Calculations on a (001)-oriented Ba1 Mg1 S2 surface [Pmmn] (film 9.4 angstroms in thickness) with mBEEF yield an E_vac − E_CBM of 1.79 eV.
Calculations on a (101)-oriented Cu2 I4 Zn1 surface [I-42m] (film 10.6 angstroms in thickness) with sX-LDA yield an E_vac − E_CBM of 3.21 eV.
Calculations on a (001)-oriented Ga1 In1 Te3 surface [P21/c] (film 11.0 angstroms in thickness) with HSE06 yield an E_vac − E_CBM of 4.07 eV.
With SCAN+rVV10, we obtain for a (110)-oriented Cl2 Hg1 O2 Pb2 surface [C2/m] (film 3.7 angstroms in thickness) an E_vac − E_CBM of 2.58 eV.
With r2SCAN+D4, we obtain for a (100)-oriented Cd1 Se1 Te2 Zn2 surface [I-4m2] (film 8.6 angstroms in thickness) an E_vac − E_CBM of 3.65 eV.
Calculations on the (010) surface of K3BiO4 [P-1] (12.3 Å film) with PBEsol yield an E_vac − E_CBM of 3.56 eV.
With r2SCAN, we obtain for a (10-10)-oriented K1 Rh1 Te2 surface [P-3m1] (film 10.6 angstroms in thickness) an E_vac − E_CBM of 3.95 eV.
With PBEsol, we obtain for a (010)-oriented Pb3 S5 Zn2 surface [C2/m] (film 6.1 angstroms in thickness) an E_vac − E_CBM of 4.30 eV.
Calculations on the (110) surface of wolframite-type FeMoO4 [P2/c] (3.6 Å film) with HSE06 (remark: doubtful) yield an E_vac − E_CBM of 5.06 eV.
Calculations on a (001)-oriented H2 Pd1 Rb2 surface [I4/mmm] (film 19.0 angstroms in thickness) with AM05 yield an E_vac − E_CBM of 0.40 eV.
With LDA, we obtain for the (010) surface of Ga3P2As [Cc] (11.7 Å film) an E_vac − E_CBM of 4.36 eV.
Calculations on an ultrathin sheet of O3 Te1 [C2/m] (layer count 3) with r2SCAN+rVV10 yield an E_vac − E_CBM of 6.41 eV.
Calculations on a (11-20)-oriented Cs2 Hg1 K2 Sb2 surface [R-3m] (film 15.2 angstroms in thickness) with HISS yield an E_vac − E_CBM of 2.03 eV.
Calculations on a (010)-oriented Pb4 S1 Se4 Sn1 surface [C2/m] (film 4.3 angstroms in thickness) with optB88-vdW yield an E_vac − E_CBM of 3.32 eV.
Calculations on a (11-20)-oriented slab of Rb2 S4 Sc1 Y1 (thickness ≈ 8 Å, Cs substituted for the outermost Rb) with LDA yield an E_vac − E_CBM of 2.49 eV.
With optB88-vdW, we obtain for a (100)-oriented Br4 H1 K5 surface [I4/mmm] (film 9.2 angstroms in thickness) an E_vac − E_CBM of 1.16 eV.
With r2SCAN, we obtain for a (311)-oriented S2 Th1 surface [Fm-3m] (film 11.9 angstroms in thickness) an E_vac − E_CBM of 3.11 eV.
With PBEsol, we obtain for a (100)-oriented perovskite CdSnO3 surface (film 11.2 angstroms in thickness) an E_vac − E_CBM of 5.54 eV.
With r2SCAN+rVV10, we obtain for a (101)-oriented La2 O2 Sn3 Y4 surface [I4/mmm] (film 9.1 angstroms in thickness) an E_vac − E_CBM of 2.67 eV.
With SCAN+rVV10, we obtain for a (110)-oriented Ga2 O7 V2 surface [C2/m] (film 14.6 angstroms in thickness) an E_vac − E_CBM of 4.58 eV.
Calculations on an ultrathin sheet of In1 Sb1 Se1 [Pm] (layer count 4) with rVV10 (remark: doubtful) yield an E_vac − E_CBM of 3.87 eV.
With r2SCAN+D3(BJ), we obtain for a (010)-oriented Ca1 Cl1 Cs2 I3 surface [Immm] (film 6.0 angstroms in thickness) an E_vac − E_CBM of 1.24 eV.
Calculations on a (10-10)-oriented Ga1 N2 Sc1 surface [R-3m] (film 5.4 angstroms in thickness) with GAM yield an E_vac − E_CBM of 2.61 eV.
With r2SCAN+D3(BJ), we obtain for an ultrathin sheet of CdCl2-type CdBr2 (layer count 1) an E_vac − E_CBM of 3.63 eV.